Computed values

When Sr4Pd3Ge (Amm2) is calculated with r2SCAN meta-GGA, the density is 5.44 g/cm³, the energy above competing phases is 48 meV/atom, the cohesive energy is 3.53 eV/atom and the states at Fermi level is 0.53 per eV per atom.
We ran r2SCAN meta-GGA on the (130) surface of TiGeSi (Cmcm) and found that its surface energy is 1.3 J/m².
We ran r2SCAN meta-GGA on a neutral N vacancy defect in orthorhombic Hf4SiN2 (Cmcm) and found that its change of the net moment by a vacancy is 0.00 μB.
When the (110) face of tetragonal BaSrTi2O6 (BST50) (P4/mmm) is calculated with r2SCAN meta-GGA, the surface energy is 1.2 J/m².
When RbFeF4 (P4/mmm) is calculated with r2SCAN+U, the shear modulus is 17 GPa and the Young's modulus is 45 GPa.
When LaPt3Al2 (P6/mmm) is calculated with r2SCAN meta-GGA, the elongation of the equilibrium shape is 1.03, the flatness of the equilibrium shape is 1, the share of the equilibrium shape on its main form of face is 35 %, the mean surface energy of the equilibrium shape is 1.452 J/m², the formation energy of a 5 nm particle is -0.984 eV per atom and the sphericity of the equilibrium shape is 0.95.
We ran HSE06 hybrid DFT on ZrCl2 (P63/mmc) and found that its calculated least direct gap is 2.00 eV.
When the (010) face of monoclinic TmAgMo2O8 (P2/c) is calculated with r2SCAN meta-GGA (remark: 4f levels left out), the semilocal ionisation energy is 7.45 eV and the semilocal electron affinity is 5.69 eV.